RuNi2Pt3 (Amm2) by DFT (PBEsol) => energy of formation 0.03 eV/atom
W5Ti2 (No. 166) by optB88-vdW => energy of formation -0.08 eV/atom
Sc6YLa (No. 187) by DFT (PBEsol) => energy of formation 0.04 eV/atom
Ta2C (No. 62) by PET-OMat-S (machine-learned potential) => energy of formation -0.62 eV/atom; vs experiment: Ta2C (P-3m1): formation enthalpy -197.5 kJ/mol (298 K)
Zr3N2 (No. 71) by DFT (PBEsol) => energy of formation -1.61 eV/atom
Sn3GeRuP4 (No. 1) by r2SCAN meta-GGA => energy of formation -0.17 eV/atom
Ga2In6Ba (No. 123) by MS-B86bl => energy of formation -0.19 eV/atom
Ag2Mg6Ba (No. 123) by DFT-LDA (remark: doubtful: it includes the strain energy of another functional's geometry) => energy of formation -0.11 eV/atom
Ru7Ta5 (No. 164) by r2SCAN meta-GGA => energy of formation -0.15 eV/atom
ordered LiHf0.25Ti0.75RhPb (No. 215) by HSE06 hybrid DFT => energy of formation -0.59 eV/atom
NiPt3RhW (No. 63) by AM05 (remark: doubtful: it includes the strain energy of another functional's geometry) => energy of formation -0.16 eV/atom
wadsleyite (Mg2SiO4) (Imma) by DFT (PBEsol) => energy of formation -2.90 eV/atom; vs experiment: formation enthalpy -2139 kJ/mol (wadsleyite, 298 K)
Ni4Pd (No. 87) by HSE06 hybrid DFT (remark: doubtful: it includes the strain energy of another functional's geometry) => energy of formation -0.11 eV/atom
ordered PbSn2Zn0.5Hg0.5Se4 (No. 12) by vdW-DF2 (remark: doubtful: it includes the strain energy of another functional's geometry) => energy of formation -0.33 eV/atom
GaIrGe2 (No. 63) by vdW-DF3-opt2 (remark: doubtful: it includes the strain energy of another functional's geometry) => energy of formation -0.21 eV/atom
InCdTlBr6 (No. 149) by PET-OMAD-S (machine-learned potential) => energy of formation -0.95 eV/atom
HfPb4Ba2O8 (No. 139) by SevenNet-0 (machine-learned potential) => energy of formation -1.92 eV/atom
Sn10Au4Ni (No. 166) by DFT (PBEsol) => energy of formation -0.16 eV/atom
In3Al2Sb5 (R3m) by optB86b-vdW (remark: doubtful: it includes the strain energy of another functional's geometry) => energy of formation -0.08 eV/atom
ScAgZrS4 (Imma) by SCAN (remark: doubtful: it includes the strain energy of another functional's geometry) => energy of formation -1.63 eV/atom
BaSrZrMnO6 (F-43m) by HSE06 hybrid DFT (remark: not the ground state) => energy of formation -2.84 eV/atom
Y3RhAl3Sn2 (P-62m) by SevenNet-0 (machine-learned potential) => energy of formation -0.78 eV/atom
Nb2AlTiC4 (No. 12) by PET-OMat-S (machine-learned potential) => energy of formation -0.36 eV/atom
Al3IrRu2Sc3 (No. 189) by N12 (remark: doubtful: it includes the strain energy of another functional's geometry) => energy of formation -0.68 eV/atom